Calculated properties

compound, system, theory, remark, result, measured
N on Cl's site in free-standing monolayer ZrNCl (β), -, dielectric-dependent range-separated hybrid r2SCAN, such values missed their lab check, transition level above valence band (0/-2) 2.57 eV; transition level below conduction band (0/-2) 1.31 eV; transition level relative to the vacuum level (0/-2) -5.40 eV, -
diamond cubic Si, "substitutional In impurity (In_Si), most stable geometry for each charge state", DFT-r2SCAN, -, transition level above valence band (0/-1) 0.02 eV; pressure coefficient of the transition level's height above the valence band (0/-1) -2 meV/GPa; pressure coefficient of the transition level's depth below the conduction band (0/-1) -16 meV/GPa, "Si (Fd-3m): defect level above the valence band = 0.16 eV (for In, deep acceptor)"
m-HfO2, "Au atom occupying a Hf lattice site (Au_Hf), most stable geometry for each charge state", DD-r2SCAN, not checked against measurements, transition level above valence band (+2/+1) 0.73 eV; pressure coefficient of the transition level's height above the valence band (+2/+1) 4 meV/GPa; pressure coefficient of the transition level's depth below the conduction band (+2/+1) 3 meV/GPa, -
amorphous BN (sp²-bonded) containing one interstitial Ca atom, mean of per-cell minimum-energy sites, HSE06 on r2SCAN geometries, "not checked against measurements; the glass is a bond-switching model; the guest binds to a flaw of the glass in some cells; this method may prefer other sites; a charge between them is left out, as it didn't stay on the guest", transition level above valence band (+2/0) 1.47 eV, -
4H-SiC, "Ni atom occupying a C lattice site (Ni_C), substitutional site 2a, coordination number 4 with Si ligands, mean bond length at the site 1.89 Å", r2SCAN with HSE06 band edges, less sure for a partly filled d or f shell; the host's gap may be too narrow; this method missed its lab check, transition level above valence band (+2/+1) 1.52 eV; transition level below conduction band (+2/+1) 1.62 eV; transition level above valence band (+1/0) 2.04 eV; transition level below conduction band (+1/0) 1.10 eV; transition level above valence band (0/-1) 2.80 eV; transition level below conduction band (0/-1) 0.34 eV, -
α-quartz SiO2, "Zn atom occupying a Si lattice site (Zn_Si), total magnetization (μB): 1 for q = +1, 0 for q = 0, metastable minimum for q = +1", DD-r2SCAN, it has rearranged away from the named sites; the same atoms are lower as another defect, transition level above valence band (+1/0) 2.58 eV; transition level below conduction band (+1/0) 8.00 eV, -
single Mo atom adsorbed on a suspended 2H-MoSe2 monolayer, -, rev-vdW-DF2, the same atoms are lower as another defect; such values missed their lab check, transition level above valence band (+1/0) 0.80 eV; transition level below conduction band (+1/0) 0.70 eV; transition level relative to the vacuum level (+1/0) -4.74 eV; transition level above valence band (0/-1) 0.58 eV; transition level below conduction band (0/-1) 0.92 eV; transition level relative to the vacuum level (0/-1) -4.96 eV, -
an adatom of Se on free-standing monolayer 2H-WSe2, -, r2SCAN+rVV10 + SOC, such values missed their lab check, transition level above valence band (0/-1) 1.71 eV; transition level below conduction band (0/-1) -0.29 eV; transition level relative to the vacuum level (0/-1) -3.38 eV, -